Calculated properties

When TaS2 (space group Pa-3) is calculated with DFT (r2SCAN) (remark: doubtful: it includes the strain energy of another functional's geometry), the relative energy E_rel (reference: P-6m2 structure) is 428.9 meV per atom.